First-principles data

We ran SevenNet-0 (machine-learned potential) on cubic WS3 (tungsten trisulphide) (space group Pm-3m) (+4.5% equibiaxial strain in (001)) (remark: without LO-TO splitting) and found that its highest Γ-point phonon frequency is 269 cm^-1. We ran PBE+D3(BJ) on InGaNSb (space group Pmm2) (remark: without LO-TO splitting) and found that its highest Γ-point phonon frequency is 530 cm^-1. When NaAgClBr (space group R3m) (+3% biaxial strain in the (0001) plane) is calculated with GGA-PBE (remark: without LO-TO splitting), the highest Γ-point phonon frequency is 146 cm^-1. We ran GGA-PBEsol on orthorhombic Ti5V3Si8 (titanium vanadium silicide) (space group Cmmm) (remark: without LO-TO splitting) and found that its highest Γ-point phonon frequency is 418 cm^-1.